First-principles data

Calculations on CuInAl4Se8 (space group C2, monoclinic) with DFT-r2SCAN yield an electric field gradient Vzz at Cu of 1.19 ×10²¹ V/m², an EFG asymmetry (Cu) of 0.28, an unsigned quadrupole coupling constant (QCC) of Cu of 6.35 MHz, a maximum copper nuclear quadrupole resonance (NQR) frequency of 3.21 MHz, an electric field gradient Vzz at In of 2.13 ×10²¹ V/m² and an EFG asymmetry (In) of 0.36.
Calculations on K4PdP2S8 (space group P-1, triclinic) with r2SCAN+rVV10 yield an electric field gradient Vzz at P of 2.34 ×10²¹ V/m² and an EFG asymmetry (P) of 0.91.
With DFT-r2SCAN, we obtain for Cr2Rh8Zn (space group C2/m, monoclinic) an electric field gradient Vzz at Cr of -0.73 ×10²¹ V/m², an EFG asymmetry (Cr) of 0.51, an unsigned quadrupole coupling constant (QCC) of Cr of 2.66 MHz, a maximum chromium nuclear quadrupole resonance (NQR) frequency of 1.39 MHz, an electric field gradient Vzz at Zn of -0.60 ×10²¹ V/m² and an EFG asymmetry (Zn) of 0.17.
With DFT-r2SCAN, we obtain for Ag2F3 (space group R-3c, rhombohedral) an electric field gradient Vzz at Ag of -1.36 ×10²¹ V/m², an EFG asymmetry (Ag) of 0.00, an electric field gradient Vzz at F of -7.06 ×10²¹ V/m² and an EFG asymmetry (F) of 0.85.
Calculations on LaPt3Al6 (space group P2_1/m, monoclinic) with DFT-r2SCAN yield an electric field gradient Vzz at La of 5.00 ×10²¹ V/m², an EFG asymmetry (La) of 0.53, an unsigned quadrupole coupling constant (QCC) of La of 24.9 MHz and a maximum lanthanum nuclear quadrupole resonance (NQR) frequency of 5.18 MHz.
With r2SCAN+rVV10, we obtain for K2Cd2OSe2 (space group C2/m, monoclinic) an electric field gradient Vzz at K of 1.81 ×10²¹ V/m², an EFG asymmetry (K) of 0.74, an unsigned quadrupole coupling constant (QCC) of K of 2.64 MHz, a maximum potassium nuclear quadrupole resonance (NQR) frequency of 1.44 MHz, an electric field gradient Vzz at Cd of -9.86 ×10²¹ V/m² and an EFG asymmetry (Cd) of 0.55.
With DFT-r2SCAN, we obtain for Y2MgZrO (space group P4/mmm, tetragonal) an electric field gradient Vzz at Y of 3.48 ×10²¹ V/m², an EFG asymmetry (Y) of 0.56, an electric field gradient Vzz at Mg of -0.09 ×10²¹ V/m², an EFG asymmetry (Mg) of 0.00, an unsigned quadrupole coupling constant (QCC) of Mg of 0.456 MHz and a maximum magnesium nuclear quadrupole resonance (NQR) frequency of 0.137 MHz.
With DFT-r2SCAN, we obtain for W2CrMn3 (space group R-3m, rhombohedral) an electric field gradient Vzz at W of -11.8 ×10²¹ V/m², an EFG asymmetry (W) of 0.00, an electric field gradient Vzz at Cr of -1.71 ×10²¹ V/m², an EFG asymmetry (Cr) of 0.00, an unsigned quadrupole coupling constant (QCC) of Cr of 6.21 MHz and a maximum chromium nuclear quadrupole resonance (NQR) frequency of 3.11 MHz.
Calculations on SrSc2Pd9 (space group R-3m) with DFT-r2SCAN yield an electric field gradient Vzz at Sr of 5.42 ×10²¹ V/m², an EFG asymmetry (Sr) of 0.00, an unsigned quadrupole coupling constant (QCC) of Sr of 40.0 MHz, a maximum strontium nuclear quadrupole resonance (NQR) frequency of 6.66 MHz, an electric field gradient Vzz at Sc of 0.63 ×10²¹ V/m² and an EFG asymmetry (Sc) of 0.00.
Calculations on CePt4In (space group F-43m) with DFT-r2SCAN yield an electric field gradient Vzz at Ce of 0.00 ×10²¹ V/m² and an electric field gradient Vzz at In of 0.00 ×10²¹ V/m².
With DFT-r2SCAN, we obtain for Ba2AgF6 (space group Cmce, orthorhombic) an electric field gradient Vzz at Ag of -12.2 ×10²¹ V/m², an EFG asymmetry (Ag) of 0.07, an electric field gradient Vzz at Ba of 4.74 ×10²¹ V/m², an EFG asymmetry (Ba) of 0.51, an unsigned quadrupole coupling constant (QCC) of Ba of 27.0 MHz and a maximum barium nuclear quadrupole resonance (NQR) frequency of 14.1 MHz.
With DFT-r2SCAN, we obtain for Sr2PbHfO6 (space group P2_1/c, monoclinic) an electric field gradient Vzz at Hf of 2.49 ×10²¹ V/m², an EFG asymmetry (Hf) of 0.52, an unsigned quadrupole coupling constant (QCC) of Hf of 203 MHz and a maximum hafnium nuclear quadrupole resonance (NQR) frequency of 42.3 MHz.